When orthorhombic MgRuB (space group Fddd) is calculated with PBEsol, the mean linear thermal expansion at 300 K in the full quasi-harmonic approximation by PBEsol is 6.6 10⁻⁶/K and the share of the other modes' expansion at 300 K that stiffening modes cancel, by PBEsol is 0.0 %.

When CaGa2SiO6 (space group P21/c) is calculated with r²SCAN, the formation energy is -2.7 eV/atom.

We ran r2SCAN, of the electrons alone, at long wavelengths on orthorhombic PbHfF6 (space group Cmme) and found that its refractive index is 1.685 and its birefringence is 0.019.

We ran r2SCAN, of the electrons alone, at long wavelengths on chalcopyrite InGaP2 and found that its birefringence is 0.022 and its refractive index is 3.090.